Computed values

* Nb2C in P-3m1: DFT-PBEsol unit-cell parameter a 3.108 Å, cell parameter along the c axis 4.947 Å, mass density 7.940 g/cm^3, mean nearest-neighbour (NN) spacing 2.179 Å, closest atom–atom distance 2.179 Å [experiment: a = 3.128, c = 4.974 Å (Mo2C type, pseudohexagonal), density 7.85 g/cm³ (Mo2C type, x-ray)]
* TaBa2Li3N4 in C2/c, (001) face, 9.6 Å film: MACE-MPA-0 (machine-learned potential) specific surface energy 0.63 J/m²
* Ga5Ge in Cmmm, (100) face, 11.7 Å film: hybrid DFT (HSE06) E_vac − EF 4.24 eV
* ZnNi9Sb2 in P4/mmm, Sn incorporated on the Zn sublattice, 1 in 4: N12 (remark: doubtful: it includes the strain energy of another functional's geometry) substitutional energy -0.72 eV